DFT results

- orthorhombic UIrS₃ (space group Pnma, no. 62): PBE magnetic moment 0.4 μB/atom
- SmAu2Ge2 (space group I4/mmm): PBEsol (remark: 4f moments left out) magnetic moment 0.0 μB/atom
- NaTaS3 (space group Cmcm): rev-vdW-DF2 calculated density 5.15 g cm⁻³, DOS at the Fermi level 0.051 per eV per atom
- hexagonal NdFeNi₃B (space group P6/mmm, no. 191): r2SCAN formation energy -0.3 eV/atom